Calculated properties

Q: What does HSE06 give for beta-Ga$_2$O$_3$ (No. 12)?
A: The lattice thermal conductivity along the most conductive direction at 300 K from the Boltzmann transport equation with HSE06 is 20.82 W/m·K.

Q: What does r²SCAN give for Ag2CuF8 (P21/c)?
A: The rigidity modulus is 15 GPa and the Young's modulus is 39 GPa.

Q: What does HSE06 give for InPS (No. 62) (remark: relaxed again to a c axis 11% longer than its try's)?
A: The maximum phonon frequency ω$_{max}$ at Γ (HSE06, no NAC) is 437 cm^-1, the integrated molar absorption coefficient of the strongest IR line at the HSE06 level is 213 km/mol per formula unit, the total IR intensity per unit volume (HSE06) is 10.27 km/mol per Å³, the relative contribution of the most intense peak to the total infrared intensity at the HSE06 level is 28 % and the wavenumber of the most intense infrared band calculated with HSE06 is 261 cm^-1.

Task: estimate the strained cells' stresses (r2SCAN+rVV10) result for Sr$_3$BiN (No. 194) (temperature: 600, bands: hse06, carriers: holes, doping: 19).
Answer: longitudinal modulus used as AMSET input 87 GPa

Q: What does r²SCAN give for Tb$_2$Ni$_6$ZnAl$_8$Si (No. 65)?
A: The energy relative to the most stable decomposition products is 64 meV/atom and the N(E$_F$) is 0.31 per eV per atom.

Task: estimate the r2SCAN+rVV10, with independent particles result for ThTc$_3$C (No. 221).
Answer: extinction coefficient κ of the film at a wavelength of 365 nm 2.48 and thin-film refractive index (n) at λ = 365 nm 3.91

Q: What does Boltzmann equation in PET-OMat, on a structure that the potential relaxed and DFT didn't give for Ba2PrSb2Br (#164) (temperature: 300)?
A: The wave-like tunneling fraction of κ$_L$ at 300 K from the Boltzmann transport equation with a machine learning potential is 9.83 %, the Γ$_{4ph}$/Γ$_{total}$ of heat-carrying modes (300 K, BTE, ML potential) is 21.1 %, the mean free path above which phonons carry half of the heat at 300 K (Boltzmann transport, machine-learned potential) is 11.2 nm, the aa component of the lattice thermal conductivity tensor at 300 K (phonon Boltzmann equation, ML interatomic potential) is 1.42 W/m·K, the lattice thermal conductivity along the b axis at 300 K from the Boltzmann transport equation with a machine-learning potential is 1.42 W/m·K and the lattice contribution to the c-axis thermal conductivity at 300 K from Boltzmann transport theory with a machine learning potential (MLP) is 0.60 W/m·K.

Q: What does Boltzmann equation in r2SCAN+rVV10 give for CdSb2 (Pna21)?
A: The coherence fraction κ$_C$/(κ$_P$ + κ$_C$) at 300 K from r2SCAN BTE calculations is 2.13 %, the highest-to-lowest directional ratio of lattice thermal conductivity κ$_l$ at 300 K obtained by solving the BTE with r2SCAN force constants is 1.14, the lowest principal lattice thermal conductivity at 300 K from the phonon Boltzmann equation with r2SCAN force constants is 2.79 W/m·K, the mean phonon Γ/ω at 300 K (r2SCAN BTE) is 1.92 % and the lattice thermal conductivity (κ$_{xx}$ + κ$_{yy}$ + κ$_{zz}$)/3 at 300 K (r2SCAN, BTE) is 2.96 W/m·K.

Task: estimate the r2SCAN+rVV10 result for chalcopyrite ZnSnN$_2$ (No. 122).
Answer: ΔH$_f$ -0.14 eV atom⁻¹

Task: estimate the HSE06 result for NaAlO$_2$ (No. 61).
Answer: computed energy gap 5.71 eV

Task: estimate the Boltzmann transport with scattering in proportion to the density of states (r2SCAN's bands fitted to HSE06's, with spin-orbit coupling) result for KSbS$_2$ (No. 15) (temperature: 600, bands: hse06, doping: 21).
Answer: Seebeck coefficient α with DOS-proportional scattering at an n-type doping level of 10²¹ cm⁻³ and 600 K -83 μV K⁻¹ and Seebeck coefficient α with DOS-proportional scattering at a p-type doping level of 10²¹ cm⁻³ and 600 K 0.0 μV K⁻¹

Q: What does r²SCAN give for YMnGa (No. 189)?
A: The density ρ is 5.74 g/cm3, the energy relative to the most stable decomposition products is -9 meV/atom, the atomization energy per atom is 3.91 eV atom⁻¹ and the N(E$_F$) is 0.42 per eV per atom.

Task: estimate the r²SCAN result for Cu$_3$Ge$_2$ (No. 62).
Answer: density ρ 7.96 g/cm3, energy relative to the most stable decomposition products 100 meV/atom, atomization energy per atom 3.79 eV atom⁻¹ and N(E$_F$) 0.33 per eV per atom

Task: estimate the r²SCAN result for LiCaLuMg$_{13}$Se$_{15}$S(0001) (No. 160) (remark: may be polar).
Answer: surface energy per unit area 0.27 J/m2

Q: What does r²SCAN give for CaPrCo$_4$P$_4$(001) (No. 123)?
A: The surface energy per unit area is 1.07 J/m2.

Q: What does r2SCAN, Reuss's bound at 300 K give for PdHg (No. 194)?
A: The r2SCAN Reuss-averaged bulk modulus at 300 K is 85.2 GPa.